First-principles data

Ca2Pt2Ge (space group C2/c), (110) slab
functional: DFT (r2SCAN)
work function: 2.41 eV

Gd2Co2Zn (space group Immm)
functional: DFT (r2SCAN)
volume: 18.8 Å³ per atom

BiPdTe (space group P213)
functional: DFT (r2SCAN)
net magnetic moment: 0.00 μB per atom

Ca3Ag4Al7 (space group C2/m), (112) slab
functional: DFT (r2SCAN)
surface energy: 0.92 J/m²